First-principles data

| Formula | Case | Functional | Remark | Indium-115 quadrupole coupling constant eQV_zz/h [MHz] | Spin-up minus spin-down electron count in the atom's Voronoi cell [electrons] |
|---|---|---|---|---|---|
| c-In2O3 | Mg–Si defect pair (Mg_In–Si_In), charge +1, spin 1/2, on the In site with 6 O at a mean 2.18 Å and the In site with 6 O at a mean 2.19 Å, about C1 symmetry, nucleus: In with 6 O at 2.13 to 2.23 Å, 4.76 Å from the atom with the most spin | PBEsol on HSE06 geometries | a lower, rearranged state exists | 108 | 0.002 |